Computed values

- initially bare anatase TiO2(001) surface at an adsorbed HF coverage of 3.1 nm⁻², removal of one surface atom as H2O(g), 1.28 nm² cell: RPBE//r²SCAN+rVV10 (remark: not checked against measurements; a rebuilt layer, which a real surface needn't reach; an upper bound; the starting surface has a lower form) removal energy at the easiest site found, with any ligands taken from the surface 0.10 eV
- gas-phase dissociative ionization e⁻ + Cu(MeCp)2 → Cu(MeCp) + MeCp⁺ + 2 e⁻: ωB97M-V//ωB97X-D3(BJ) (remark: not checked against measurements; a ground state's spin is unsure) thermochemical threshold at 0 K 9.97 eV